DFT results

1. VNbS₄ in P6̄m2: rVV10 (remark: doubtful) spin polarisation near the Fermi level -25.40 %
2. boron nitride, atomically thin sheet: GLLB-SC (remark: doubtful) electron effective mass 0.56 m_e